Simulation summary

Task: estimate the DFT-PBEsol result for CaMgAsBr in P4/nmm.
Answer: bulk modulus 38 GPa

Q: What does DFT-PBEsol give for Co2PtAl3 in P4/mmm?
A: The bulk modulus is 198 GPa.

Q: What does DFT-PBEsol give for HfNb2N in P4/nmm?
A: The bulk modulus is 210 GPa.

Task: estimate the DFT-PBEsol result for HfVCN in Pmn2_1.
Answer: bulk modulus 248 GPa

Q: What does DFT-PBEsol give for Sr2MgNSb in P4/mmm?
A: The bulk modulus is 57 GPa.

Task: estimate the PET-OMat-S+D3(BJ) (machine-learned potential) result for GaAlIn3BAs6 in Cm.
Answer: bulk modulus 65 GPa

Task: estimate the DFT-PBEsol result for MgSbSe2Br in C2/m.
Answer: bulk modulus 32 GPa

Task: estimate the DFT-PBEsol result for Hf2Ta3NbC6 in P-3m1.
Answer: bulk modulus 308 GPa